Within r2SCAN meta-GGA, AlIn<sub>4</sub>NAs<sub>3</sub>Sb (space group Cm, #8) (remark: doubtful: the cell and its end members may not have kept one structure) is found to have an energy of mixing ΔE<sub>mix</sub> (reference states: Al<sub>5</sub>NAs<sub>3</sub>Sb and In<sub>5</sub>NAs<sub>3</sub>Sb, both in space group Cm) of 42.47 meV/atom.